formula  symmetry  case  method  remark  result
gaseous SnMe3(CF3)  -  -  PBE0-D3(BJ)  -  shortest Sn-C bond in the coordination sphere of the central atom 2.138 Å; upper end of the range of central Sn to ligand C distances 2.217 Å; IAO partial charge of the central Sn atom 1.14 e; net Bader charge on the Sn center 1.61 e
alpha-quartz SiO2  -  P replacing Si complexed with Mg replacing Si, charge -1  r2SCAN  -  Bader charge of one Si atom 4.1 Å from the defect center 3.21 e; Bader charge of one O atom 4.5 Å from the defect center -1.62 e; Bader charge of one Si atom 4.5 Å from the defect center 3.23 e
β-Si3N4(0001) with a mixed termination of 6.0 NH2 nm⁻² and 6.0 NH nm⁻²  -  etch step (*N)2(*NH)SiF + NH3(g) → (*N)2SiF(NH2)···*NH2 (NH3 adding across the Si-N back bond (to *NH)), 1.50 nm² cell  transition-state theory on RPBE//r2SCAN+rVV10  r2SCAN+rVV10 missed its lab check on barriers; a higher saddle may lie on the way  log10 of the rate of passage through the TS in s⁻¹ per free site from the gas-phase reactant at 1 Torr and 25 °C -41.9; log10 of the rate of passage through the TS in s⁻¹ per free site from the gas-phase reactant at 1 Torr and 250 °C -23.0; log10 of the rate of passage through the TS in s⁻¹ per free site from the gas-phase reactant at 1 Torr and 600 °C -12.9
GaP  F-43m  C substituting for P at the (110) antiphase boundary, after sliding sideways from the ideal structure, charge -1, relative to its site in the bulk  PBEsol on rescaled r2SCAN geometries (VASP)  not checked against measurements; the reference site may not be converged  site energy ΔE with a coordination shell of 1 P and 3 Ga, 1.0 Å from the central plane of the planar defect -0.090 eV; site energy at 2.9 Å from the fault center with 4 Ga neighbors -0.077 eV
InGaZnO4  P2/m  Tc replacing Ga, Ga and Zn ordered in rows, charge +3, spin 1/2, about Cs symmetry, nucleus: Tc with 5 O at 1.76 to 2.11 Å, part of the defect and with the most spin  PBEsol on HSE06 geometries  transition-metal guests' couplings missed their lab check; the orbital term is left out, and may be large  axial ⁹⁹Tc hyperfine coupling b (A∥ = a + 2b) -116 MHz
diamond cubic Si  Fd-3m  interstitial Y, in its lowest form at each charge  HSE06  -  hydrostatic strain-induced shift in formation energy for charge state q = +3 at ΔV/V = -1.5%, with E_F at the valence band maximum 259 meV; hydrostatic strain-induced shift in formation energy for charge state q = +3 at ΔV/V = +1.5%, with E_F at the valence band maximum -249 meV; ΔE_f at -2% biaxial strain in the (001) plane, lowest-energy defect orientation, q = +3, E_F = E_VBM 720 meV; ΔE_f at +2% biaxial strain in the (001) plane, lowest-energy defect orientation, q = +3, E_F = E_VBM 88 meV; change in defect formation energy at -1% strain under uniaxial stress along [110] for charge state +3, most favorable orientation, Fermi level at the VBM 320 meV; change in defect formation energy at +1% strain under uniaxial stress along [110] for charge state +3, most favorable orientation, Fermi level at the VBM 18 meV
bromellite (BeO)  -  B replacing Be, charge -1, B relaxed off the site, no free-carrier scattering, 1e20 defects/cm³  PBEsol (partly with r2SCAN force constants) + T-matrix and Boltzmann transport  the same calculation in r2SCAN missed its lab check on dopants that give free carriers; the defect's scattering is probably a little low  300 K lattice thermal conductivity k_⊥c 138 W/(m K); κ_L ∥ c at 300 K 161 W/(m K)
bare Mo(110) vs. amorphous Si3N4, NH2 and NH densities 4.3 and 4.3 nm⁻²  -  initial uptake of bis(tert-butylimido)bis(dimethylamido)molybdenum after the inhibitor pyridine (100 Pa; a layer with a one-molecule gap in each cell wherever it stays), precursor at 10 Pa  transition-state theory on r2SCAN+rVV10 (no better than guessing on published processes)  this method missed its lab check on sticking probabilities; first steps on ideal surfaces, not a film's selectivity; one patch of a glass that a learned potential made; the limits are for a further step that takes 1 s or no time; the slab has a lower form; this approach missed its lab check on selectivity; uptake on Mo(110) is rough  lower limit of log10 r_uptake(Mo(110)) − log10 r_uptake(Si3N4) at 150 °C -21.7; lower limit of log10 r_uptake(Mo(110)) − log10 r_uptake(Si3N4) at 250 °C -17.8; lower limit of log10 r_uptake(Mo(110)) − log10 r_uptake(Si3N4) at 350 °C -15.6; maximum log10 ratio of uptake rates, Mo(110) over Si3N4, at 150 °C (upper bound) -16.5; maximum log10 ratio of uptake rates, Mo(110) over Si3N4, at 250 °C (upper bound) -13.5; maximum log10 ratio of uptake rates, Mo(110) over Si3N4, at 350 °C (upper bound) -11.5
Cu2O(100) model of the Cu native oxide, with 5.6 bridging OH sites per nm²  -  reaction O-H* + MoOCl4 → O-MoOCl3* + HCl, 1.43 nm² cell  HSE06-D3(BJ)//r2SCAN+rVV10  r2SCAN+rVV10 missed its lab check on barriers; a spin crossing wasn't calculated; an electron probably moves on adsorption; its electronic state is in doubt  activation barrier from the adsorbed state 0.72 eV
single F_Si defect in the first atomic layer of Ti5Si3(0001) (Si/Ti termination)  -  F relaxes off the site  rev-vdW-DF2  this method missed its lab check on pure metals; metastable, as the impurity lies over 1 eV lower away from the site; reference state: run without spin, though it may be magnetic  impurity segregation energy, E(this site) − E(same site type 5.1 Å deep) -2.16 eV
bare (110)-oriented tungsten surface  -  C atom (bonded to H and 2 C, and to W of the surface; C-C 1.43 to 1.46 Å, C-surface W 2.52 Å; one of 3 alike) of intact adsorbed benzene, coverage 0.88 per nm²  RPBE ΔSCF on r2SCAN+rVV10 geometries  its lab check passed, but had no case like this  C 1s XPS peak position on a Fermi-referenced binding-energy scale calibrated with one measured line 284.52 eV
4H-SiC(0001), with one H on each top Si atom  -  reaction Si-H* + MoO2Cl2 → Si-MoO2Cl* + HCl (ligand exchange on a hydrogen-ended surface), 0.98 nm² cell  r2SCAN+rVV10  on the hexagonally stacked one of this polytype's two terraces; the saddle covers only part of the step  d(H–Cl) at the TS (bond formed) 2.67 Å; d(Mo–Si) at the TS (bond formed) 3.04 Å; d(Si–H) at the TS (bond cleaved) 1.70 Å; d(Mo–Cl) at the TS (bond cleaved) 2.29 Å; lower bound on the magnitude of the imaginary frequency at the transition state 191 1/cm
Ba2SnO4 (Ruddlesden-Popper)  -  stress-free, space group I4/mmm, the ideal Ruddlesden-Popper cell's axes a ≤ b  PBEsol  the same calculation in r2SCAN+rVV10 missed its lab check  polar soft-mode frequency ω_SM along a 113 1/cm; soft-mode frequency ω_s in the b direction 113 1/cm; c-axis soft-mode frequency 155 1/cm; soft-mode fraction of the ionic dielectric tensor component ε_ion,aa 0.55; soft-mode fraction of the ionic dielectric tensor component ε_ion,bb 0.55; soft-mode share of the c-axis lattice permittivity 0.55
reaction Al(Me-amd)(C2H5)* → Al(C2H5)* + Me-amd* on Al-terminated RuAl(100)  -  Me-amd: N,N'-dimethylacetamidinate  harmonic transition-state theory on r2SCAN+rVV10//rev-vdW-DF2  the same calculation in rev-vdW-DF2 missed its lab check on barriers  decadic logarithm of the forward rate coefficient in s⁻¹ at 200 °C 5.5; decadic logarithm of the forward rate coefficient in s⁻¹ at 300 °C 7.1; decadic logarithm of the forward rate coefficient in s⁻¹ at 400 °C 8.2; log10 of the reverse rate coefficient in s⁻¹ per surface site at 300 °C, for unit coverages of the reacting species 8.3
gas-phase reaction ScCp2(NMe2) → ScCp2 + NMe2  -  -  a collision-limit estimate on ωB97M-V//PBE0-D3(BJ)  not checked against measurements; unsure, as CCSD(T) disagrees  maximum possible log10 k∞ at 200 °C, k∞ in s⁻¹ -13.3; maximum possible log10 k∞ at 300 °C, k∞ in s⁻¹ -7.4; maximum possible log10 k∞ at 400 °C, k∞ in s⁻¹ -3.3
GaAs(100)-(2×2), ending in As-S pairs  -  -  r2SCAN on r2SCAN+rVV10 geometries  -  local electronic dielectric constant ε_el (middle of a thin slab, out of plane) 11.8
amorphous oxide with a metal composition of In:Ga:Zn = 2:1:2  -  In atom (bonded to 6 O; 2.97 Å from the defect) at interstitial H (charge -1; as H on metal; nearest metals In at 1.8 Å, In at 2.0 Å, In at 3.0 Å, Ga at 3.0 Å and Zn at 3.2 Å)  LAK on r2SCAN geometries  such values missed their lab check, which had only other elements; a learned potential made the glass; usually not the lowest form at this charge  quadrupole coupling constant C_Q of ¹¹⁵In 202 MHz
TaN  P-6m2  H trapped at a vacancy of Ta, H next to 2 Ta and 4 N  r2SCAN  -  minimum H-Ta distance 1.81 Å; minimum H-N distance 2.24 Å; H offset from the closest perfect-lattice Ta position (a vacancy) 1.47 Å
gaseous CoH(CO)4  -  name: tetracarbonylhydridocobalt  binary-encounter-Bethe (BEB) theory on Hartree-Fock orbitals with an ωB97M-V threshold  not checked against measurements; its ionization threshold is unsure; Hartree-Fock's electronic state may differ from DFT's  maximum total EI cross section 13.4 Å²; electron energy at the peak of the ionisation cross section 106 eV
bare Cu(111)  -  N atom (in C2H6N; bonded to 2 C, and to 2 Cu of the surface) of the adsorbed product of the step SiMe3* → SiMe2* + Me* (earlier: SiMe3(NMe2) dissociates at its bond to NMe2), coverage 1.14 per nm²  RPBE ΔSCF on r2SCAN+rVV10 geometries  its lab check passed, but had no case like this; the product may have lower forms  N 1s XPS peak position on a Fermi-referenced binding-energy scale calibrated with one measured line 397.75 eV
bcc Ba  -  r2SCAN structure  r2SCAN+SOC + Boltzmann transport with a constant mean free path  the same calculation in r2SCAN missed its lab check; the structure isn't fully relaxed  ordinary R_H (295 K, B → 0) 6.46 ×10⁻¹⁰ m³/C
charge-compensated Mg-doped tetragonal ZrO2 (P42/nmc) with Mg on 6.25% of cation sites and vacancies on 3.12% of O sites  -  clamped to the polar phase's (001) plane at 0% biaxial strain, in its own lowest orientation, one quasi-random Zr30Mg2O62 cell  PBEsol  not checked against measurements; the tetragonal cell is distorted, and is tetragonal only on average  calculated band gap (counting any defect levels) 3.95 eV
P-doped silica glass (PSG, atomic P/Si = 1/8, Si32P4O74 supercell)  -  reaction Si-O + HCl → Si-Cl + H-O of one molecule with one Si-O bond, at one 1.63 Å bond picked for a low transition state, with the attacked Si bonded to 4 O, and the leaving O to 2 Si at an angle of 127° to the bond  transition-state theory on r2SCAN+rVV10  not checked against measurements; the glass is a bond-switching model; may be several orders of magnitude too high; rough, as the saddle's unstable mode wasn't resolved; no tunnelling or back reaction  decadic logarithm of the rate coefficient in s⁻¹ for a molecule in the site neighbouring the bond at 25 °C -4.2; log10 per-bond rate (s⁻¹, equilibrated with 1 bar of gas, 25 °C) -5.3
silicon oxidation by aqueous HOCl in the cluster approximation (Si-Si bond of SiH(SiH3)2-SiH3)  -  3 further explicit waters, etchant at 1 mol/L, one-step oxidation  PBE0-D3(BJ)/SMD//B3LYP-D4  this method missed its lab check; the change with temperature is unreliable  common logarithm of the transition-state theory (TST) rate per bond per second in 1 molar etchant at 80 °C -2.2
CuBe  Pm-3m  glide by [001] on the (110) slip plane  LDA on r2SCAN geometries  not checked against measurements; the true top may lie between two points  γ_us (normal and lateral relaxation) 755 mJ/m²
the gas-phase dissociative ionization e⁻ + SiBr(OMe)3 → SiBr(OMe)2⁺ + OCH3 + 2 e⁻  -  -  ωB97M-V//ωB97X-D3(BJ)  not checked against measurements  thermodynamic energy threshold E_thr at 0 K 11.73 eV
ferroelectric o-phase (Pca21) Hf0.5Zr0.5O2 (001) layer between two grounded Ti-terminated TiN (111) contacts  -  8 cation planes thick, ordered alloy, rock-salt TiN strained to fit the film, abrupt single-domain model, polarization counted from cubic fluorite, with 1/2 N added for each outermost cation at its top interface, at the top electrode  r2SCAN+rVV10  this method missed its lab check; a band edge is near the Fermi level in r2SCAN+rVV10, so carriers may spill into the film; includes any change in the interface's bonding  change in electron Schottky barrier height on polarization reversal (P away from minus toward the electrode) 0.82 eV; electron barrier for polarization away from the electrode minus that for polarization toward it, with the difference scaled to a thick film 0.97 eV; λ_eff 0.079 Å
trigonal Te  P3_121  substitutional Br impurity  DD-RSH-CAM  an unsure finite-size correction; spin-orbit coupling matters here, and is left out; a charge may not be stable; this method missed its lab check  (+/0) thermodynamic transition level above the valence band edge 0.38 eV; (+/0) thermodynamic transition level below the conduction band edge 0.06 eV; (0/−) thermodynamic transition level above the valence band edge 0.41 eV; (0/−) thermodynamic transition level below the conduction band edge 0.03 eV
the gas-phase reaction Ta(NtBu)(NEtMe)3 → Ta(NtBu)H(NEtMe)2 + MeN=CHMe  -  -  r2SCAN-D4//PBE0-D3(BJ)  not checked against measurements  enthalpy of activation at 298 K (one step) 172.5 kJ/mol
isolated Al2O3(001) slab of 6 cation layers built from the θ phase (C2/m)  -  indexed on a 11.8 × 2.9 × 5.6 Å cell, 2×1 cell, with 2 × (O replaced by 2 F) on each face per 34 Å² cell  r2SCAN+rVV10  not checked against measurements; the k-mesh can miss a band edge  E_vac − E_VBM averaged over both surfaces 10.22 eV; E_vac − E_CBM averaged over both faces 4.38 eV; calculated band gap (counting any surface states) 5.84 eV
single S impurity on a lattice site in the uppermost plane of the stepped (321) surface of Mo  -  -  BEEF-vdW on rescaled rev-vdW-DF2 geometries  the same calculation in rev-vdW-DF2 missed its lab check on pure metals  substitution energy of S for Mo (S referenced to gas-phase H2S minus H2, Mo to solid Mo) -2.41 eV; impurity segregation energy, E(this site) − E(same site type 4.0 Å deep) -3.90 eV
Ga-doped Si (Fd-3m, 3.12 at.% substitutional Ga, 1.5×10²¹ cm⁻³)  -  periodic array of neutral dopants, at the undoped r2SCAN lattice, no spin-orbit coupling  LAK on r2SCAN geometries  the same calculation in HSE06 missed its lab check  calculated ΔE_g on doping (host-like band edges) -0.111 eV